First-principles data

formula; theory; shortest bond from adsorbate C to surface Ir [Å]; shortest bond from adsorbate O to surface Ir [Å]; longest C-C bond length within the adsorbate [Å]; C-O bond length within the adsorbate [Å]
CCHCH2CHCCHCH2CO/Ir(111); rev-vdW-DF2; 1.97; 2.20; 1.53; 1.27